First-principles data

TaW3S6Te2 in P-6m2 by PBE+D3(BJ) -> volume 19.3 A^3/atom
KMo3S3 in P63/m by DFT (LDA) -> volume 19.5 A^3/atom
WVS4 in Cmmm by revTPSS -> net spin moment 0.13 μ_B/atom
RuNi3GeSi3 in R3 by DFT (r2SCAN) -> volume 11.9 A^3/atom
MnSe2O6 in P21/c by PBE+U -> max. atomic spin moment m_s 3.150 Bohr magnetons
B1 LaN, [001] axis strained uniaxially by +2.4% by r2SCAN+rVV10 -> E_strained − E_unstrained 5.597 meV atom⁻¹, uniaxial normal stress (compression negative) 3.946 GPa
SnSiO4 in F-43m by PW91 -> calculated minimum direct band gap 2.850 eV
Zn3SSe2 in I-4m2, [001] axis strained uniaxially by -3% by DFT (PBEsol) -> E_strained − E_unstrained 3.020 meV atom⁻¹, uniaxial normal stress (compression negative) -1.441 GPa
YGa2Al3N6 in Cm by DFT (PBE) -> density 4.484 g/cm³, average nearest-neighbor distance 1.931 Å, length of lattice vector a 17.18 Å, cell length b 3.261 Å, c 5.201 Å, β angle of the conventional unit cell 90.90 °
SiSb2O7 in P63/m by DFT (r2SCAN) -> formation energy from the elements -1.68 eV atom⁻¹
TiV3O8 in Cm, biaxial ε_∥ = -2.4%, (001) plane by DFT (r2SCAN) -> longest V bond length in the first coordination shell 2.072 Å, relative change in the (001) interplanar spacing 2.700 %
Mg2SiSe6S, atomically thin sheet, in-plane strain: -0.75%, biaxial by PW91 (remark: doubtful: the cells may differ in a second way, such as a distortion that only some of them made, so their differences needn't come from the stated change) -> calculated band gap E_g 0.86 eV
TiWRh2 in P4/mmm by DFT (LDA) -> calculated band gap E_g 0.00 eV
SiNb2N3 in P-3m1 by DFT (PBE) -> length of lattice vector a 2.860 Å, c 16.63 Å, density 7.215 g/cm³, average nearest-neighbor distance 2.072 Å, minimum first-shell coordination distance d_min of N 1.927 Å, longest N bond length in the first coordination shell 2.203 Å
K2LaAlTe4 in C2/m by vdW-DF-cx -> calculated minimum direct band gap 0.448 eV
HfZrTi2Si4 in Pm by DFT (PBEsol) -> minimum first-shell coordination distance d_min of Zr 2.668 Å, longest Zr bond length in the first coordination shell 2.906 Å
Al2Cu in P-3m1, biaxial ε_∥ = +3%, (11-20) plane by revTPSS -> mean density of states in a window of roughly ±0.2 eV centred on E_F 0.254 states/eV per atom, average band velocity magnitude at E_F 10.26 10⁵ m/s
WTeO6 in P4mm by PET-OMat-S (machine-learned potential) (remark: doubtful) -> G_Hill 147.7 GPa, polycrystalline Young's modulus (Hill) 355.2 GPa, frequency of the highest optical mode at Γ in the computed cell 1026 cm⁻¹, ν_H 0.203, v_L (polycrystal) 8.119 km s⁻¹, polycrystalline transverse sound velocity 4.958 km s⁻¹
GeSc2SeTe3 in Imm2 by PET-OMAD-S (machine-learned potential) -> volume 26.9 A^3/atom
Ge3Si3N8 in C2, [100] axis strained uniaxially by +0.5% by GLLB-SC -> calculated band gap E_g 4.39 eV
CuAu-ordered InGaP2 in P-4m2, biaxial ε_∥ = +1%, (001) plane by DFT (PBE) -> relative change in the (001) interplanar spacing -0.948 %
SnGeO4 in Cmmm, biaxial ε_∥ = +1%, (001) plane by GW (G0W0 from PBE) -> calculated minimum direct band gap 2.501 eV
Ca2TiGeN4 in I-4, biaxial ε_∥ = -1%, (001) plane by DFT (PBE) -> orientationally averaged effective hole mass (harmonic average) 2.170 mₑ, E_strained − E_unstrained 0.879 meV atom⁻¹, average in-plane stress (σ_xx + σ_yy)/2 (tensile > 0) -0.963 GPa
HfS2, atomically thin sheet, uniaxial Δa/a_0 = -1%, with a the shortest lattice vector by DFT (PBEsol) -> VBM depth below vacuum 6.36 eV
Ge2STe in Cm, at 2 GPa by DFT (r2SCAN) -> length of lattice vector a 7.357 Å, cell length b 3.976 Å, c 13.09 Å, density 5.432 g/cm³, average nearest-neighbor distance 2.579 Å, minimum first-shell coordination distance d_min of S 2.435 Å
YCd4SbO4 in P4/mmm by DFT (r2SCAN) -> calculated band gap E_g 0.33 eV
Sm3CoGaS7 in P63 by DFT (PBE) -> formation energy from the elements -1.76 eV atom⁻¹
LaPb2TaO6 in C2/m by DFT (r2SCAN) -> calculated minimum direct band gap 2.404 eV
Pt2LiZn in P4/mmm by DFT (PBE) -> softest optical mode frequency at q = 0 (negative if unstable) 93.19 cm⁻¹
rock-salt CrN in Fm-3m by DFT (PBEsol) (remark: not the ground state) -> density 6.583 g/cm³, length of lattice vector a 4.053 Å; vs experimental value: density 6.12 g/cm³ (fcc), a = 4.148 Å (rock salt (B1), powder, varies with formation temperature, X-ray diffraction)
Fe2PdPt3Ni2 in Cmmm by SevenNet-0 (machine-learned potential) -> G_Hill 63.14 GPa, polycrystalline Young's modulus (Hill) 167.4 GPa, ν_H 0.326, v_L (polycrystal) 4.158 km s⁻¹, polycrystalline transverse sound velocity 2.114 km s⁻¹, elastic Debye temperature θ_D 296.0 K
CuGe in P6/mmm by AM05 -> volume 15.4 A^3/atom